DFT results

## 2H-WS2 (P63/mmc), Si on W's site
r2SCAN+rVV10 results
remark: the spin is unsure
unpaired electrons (charge -1): 1
unpaired electrons (charge -2): 0.0
local moment on the Si atom (charge -1, in its PAW sphere): 0.01 μB